formula, space group, functional, result
rhombohedral Tl2Lu3AsTe4, "R-3m, No. 166", HSE06, theoretical band gap 0.11 eV
calcite CaCO3, "R-3c, No. 167", HSE06, theoretical least direct gap 7.32 eV